Calculated properties

[DFT-PBEsol] diffusion of the Si self-interstitial along the coincidence interface of Si-terminated NiSi2(111) with Ti-terminated TiN(111), 7:12 supercell match, relative rotation 10.9°, with the strain (-2.8% and -2.8%) applied to TiN (remark: the same calculation in r2SCAN missed its lab check; an idealized interface; the defect's lowest form includes an antisite, and might come apart): E_segr vs the same defect in bulk NiSi2 (<0 = bound) = -3.06 eV
[RPBE] diffusion of the pair of substitutional Mg and a vacancy on Si sites along the Σ11 (113)[1-10] symmetric tilt grain boundary in fluorite NiSi2 (remark: not checked against measurements): E_segr vs the same defect in bulk NiSi2 (<0 = bound) = -1.35 eV